Simulation summary

formula; symmetry; case; theory; bond length r(F–C) in the defect centre [Å]
4H-SiC; P63mc; Ga on Si's site next to interstitial F, 4H polytype, charge 0, Cs symmetry; PBEsol at r2SCAN's lattice; 1.466